First-principles data

We ran BEEF-vdW on rev-vdW-DF2 geometries on an ordered monolayer of the thiol C6H6S (R-SH → RS* + ½ H2, R = phenyl) on bare Cu(111) (3.64 molecules per nm², 1 per cell) (remark: this kind of calculation missed its lab check; without the metal adatoms that real thiolates bind; such changes were mostly too negative) and found that its Φ_coated − Φ_uncoated is -0.84 eV.